First-principles data

compound  system  functional  remark  ΔE_rxn (species adsorbed separately) [eV]
the reaction Ru(CH2CHCHCH2)(PhEt)* + O* → Ru(PhEt)* + CH2CHCHCH2O* on Ru(10-15)  PhEt: ethylbenzene  optB88-vdW//rev-vdW-DF2  this method puts whole depositions too far uphill  -0.72